Formula & Symmetry & System & Functional & Lattice constant a [Å] & Lattice constant b [Å] & Lattice constant c [Å] & Density [g/cm³] & Mean distance to the nearest neighbour [Å] & Shortest distance from C to its first shell of neighbours [Å] \\
\hline
CGe$_5$Si$_2$ & Cmm2 & at 8 GPa & DFT (r2SCAN) & 7.327 & 7.375 & 5.190 & 5.108 & 2.122 & 1.959 \\